Simulation summary

According to r2SCAN, an N vacancy with added OH near the interface of Si3N4 on the polar faces of GaN (1.4 Å into the GaN from interface 1, the Ga face, (0001), of GaN against Si3N4) (remark: one site in one model; the passivant doesn't stay bonded at the defect; includes a wider rearrangement of the stack; not checked against measurements) has a passivation reaction energy (negative = exothermic) with O<sub>2</sub> and H<sub>2</sub> molecules as reservoirs, E<sub>F</sub> at mid-gap of GaN of -4.03 eV and a defect passivation reaction energy from H<sub>2</sub>O evolving 1/2 H<sub>2</sub>, exothermic negative, E<sub>F</sub> at midgap of GaN of -1.55 eV.

At the HSE06 level, an As dangling bond (backed by two Ga and one In) with added OH near the interface of Al2O3 on In0.5Ga0.5As(110) (1.0 Å into the In0.5Ga0.5As from interface 2, the lower (110) face of In0.5Ga0.5As against Al2O3) (remark: one site in one model; the site was built around H, so may be tight; a lower structure may be missing; the passivant also bonds to other atoms; not checked against measurements) shows a passivation reaction energy (negative = exothermic) with O<sub>2</sub> and H<sub>2</sub> molecules as reservoirs, E<sub>F</sub> at mid-gap of In<sub>0.5</sub>Ga<sub>0.5</sub>As of -1.71 eV and a defect passivation reaction energy from H<sub>2</sub>O evolving 1/2 H<sub>2</sub>, exothermic negative, E<sub>F</sub> at midgap of In<sub>0.5</sub>Ga<sub>0.5</sub>As of 0.91 eV.